Computed values

* zinc-blende BeSe: LDA highest zone-centre vibration of the computed cell 620.2 cm⁻¹
* Ta2PdSi2 in Immm: MACE-MPA-0 (machine-learned potential) highest zone-centre vibration of the computed cell 491.9 cm⁻¹
* BaO2 in Immm: LDA highest zone-centre vibration of the computed cell 906.3 cm⁻¹
* HfZrMo4 in F-43m: PET-OMat-S (machine-learned potential) highest zone-centre vibration of the computed cell 331.3 cm⁻¹
* Cu4TiTe4 in I-42m: r2SCAN highest zone-centre vibration of the computed cell 280.9 cm⁻¹
* Mg3NiO4 in Pm-3m, -1.5% uniaxial strain along [110]: PBEsol highest zone-centre vibration of the computed cell 559.8 cm⁻¹, largest spin moment on one atom 1.275 μB, energy relative to the unstrained cell 1.945 meV/atom, uniaxial stress, positive in tension -4.587 GPa
* La2O3 in P42/mcm: r2SCAN highest zone-centre vibration of the computed cell 545.8 cm⁻¹
* Ag2Zn2In2TeSe5 in P1: r2SCAN highest zone-centre vibration of the computed cell 228.0 cm⁻¹, energy of mixing from AgZnInTe3 and AgZnInSe3 in the Cm structure 5.795 meV/atom